Computed values

Pt(CO) adsorbed on Si-terminated PtSi(011) (axes b < a < c) precovered with 15.8 Si per nm², in-plane cell area 1.58 nm²; rev-vdW-DF2 (remark: this method missed its lab check on clean surfaces; the surface itself rearranges; the search may have missed a lower arrangement of the layer); E_f (vs. Pt(s), CH₄(g), H₂O(g), H₂(g)): 0.40 eV; change in adsorbate binding energy from the clean surface (positive = weakened, negative = strengthened): -0.79 eV
beta-Si₃N₄, magnesium incorporated on the silicon sublattice neighboring aluminum incorporated on the silicon sublattice, charge 0, spin 1/2, about C1 symmetry, nucleus: Si with 4 N at 1.72 to 1.74 Å, 1.73 Å from the atom with the most spin, mean of 2 alike; hybrid DFT (HSE06); atomic spin population (Voronoi partitioning): -0.002 electrons; integrated s spin density inside the atomic PAW sphere: -0.003 electrons; p-projected spin magnetization within the atom's PAW sphere: -0.008 electrons; atomic d spin population ρ_d (PAW sphere): 0.005 electrons
Mo (Im-3m, No. 229), Cl randomly substituted for Mo, mean over directions with stationary atoms, 3.0 defects for every 100 sites of the host lattice; r2SCAN + Kubo-Greenwood on PBEsol geometries; residual resistivity ρ_0: 29.5 μΩ cm; concentration-normalised residual resistivity of the defects: 9.8 μΩ cm per % of sites
Si₀.₅Ge₀.₅(001)-(2×1) at the Si in-plane lattice parameter (ε = −2.0%), otherwise clean, reaction SnH2* → SnH* + H* (decomposition of an adsorbed fragment; the group's H moves to a surface Si atom that is two bonds from its site) bridging the two atoms of one dimer (Si and Si), A = 2.36 nm² per surface cell; transition-state theory on r2SCAN+rVV10 (remark: this method missed its lab check on barriers; may be too high, as neighbouring dimers tilt alike at a saddle; may include a dimer's change of tilt; one random arrangement of the alloy); log k (base 10, s⁻¹), 400 °C: 9.6; log k (base 10, s⁻¹), 600 °C: 10.4; log k (base 10, s⁻¹), 800 °C: 10.8; log k (base 10, s⁻¹), 1000 °C: 11.1
Ni₂Si (Pnma, No. 62), sodium diffusion by exchange with a vacancy, Ni-site species + V_Ni pair, cell setting with b < a < c; RPBE on r2SCAN geometries (remark: not checked against measurements); solute–vacancy binding energy (positive = attractive): 0.29 eV
the reaction BF* → B* + F* on Ir(100); r2SCAN+rVV10//rev-vdW-DF2 (remark: the same calculation in rev-vdW-DF2 missed its lab check); transition-state energy relative to the adsorbed reactant: 1.99 eV
amorphous Ga-Zn oxide (Ga:Zn = 1:1), O atom (bonded to 1 Ga and 3 Zn; 3.15 Å from the defect) at interstitial H (charge +1; as a hydroxyl; nearest metals Zn at 2.3 Å, Zn at 2.3 Å, Ga at 2.4 Å, Zn at 2.5 Å and Ga at 3.0 Å); DFT (r2SCAN) (remark: such values missed their lab check; a learned potential made the glass); nuclear quadrupole coupling constant C_Q of ¹⁷O: 2.74 MHz; EFG asymmetry parameter η: 0.45
amorphous In-Ga-Zn oxide (In:Ga:Zn = 1:1:2), O atom (bonded to 2 In and 1 Ga; 3.57 Å from the defect) at an O vacancy (charge +2; the missing O was bonded to 2 In and 2 Zn; nearest metals Zn at 1.8 Å, In at 2.3 Å, In at 2.3 Å, Zn at 2.8 Å and Ga at 3.3 Å); HSE06 on r2SCAN geometries (remark: such values missed their lab check; a learned potential made the glass); nuclear quadrupole coupling constant C_Q of ¹⁷O: -3.46 MHz